Computed values

We ran HSE06 on Ba2ThTiO6 (R-3) and found that its calculated electronic band gap is 4.46 eV.
We ran r2SCAN on rhombohedral CuErO2 (R-3m) and found that its average volume per atom is 14.8 Å3/atom.
When trigonal Al3Be2PN6 (P31m) is calculated with HSE06, the calculated electronic band gap is 6.02 eV.
When the (11-20) surface plane of rhombohedral Os4WHfSc2 (R-3m) is calculated with r2SCAN, the surface energy is 2.73 J/m2.